Simulation summary

optB88-vdW//r2SCAN+rVV10 predicts that the reaction O-H* + MoOCl4 → O-MoOCl3* + HCl on 4H-SiC(0001) surface with one OH group bonded to each topmost Si (lateral cell area: 0.98 nm²) (remark: r2SCAN+rVV10 missed its lab check on barriers; a higher saddle may lie on the way; an electron probably moves on adsorption; on the hexagonally stacked one of this polytype's two terraces) has an activation barrier relative to the adsorbed state of 1.18 eV.
DD-RSH-CAM predicts that Zn-site Pt (PtZn) in ZnO has a most positive thermodynamically stable charge state of 3 e and a q_min (lowest stable charge state) of -1 e.